DFT results

We ran r2SCAN+rVV10 on SrSnBi$_{2}$ (P4/mmm) and found that its formation energy from the elements is -0.46 eV atom⁻¹. When Mn$_{2}$ZrF$_{8}$ (I$\bar{4}$) is calculated with r2SCAN+U, the energy above the convex hull is 0.0 meV per atom and the volumetric mass density is 4.32 g/cm³. When Sc2SbS (R3m) is calculated with r2SCAN, the mean Sc Bader volume is 11.9 Å^3, the mean Sb Bader volume is 35.1 Å^3 and the mean S Bader volume is 26.7 Å^3. When Cu2WTe4 (I-42m) is calculated with HSE06, the calculated band gap is 1.11 eV.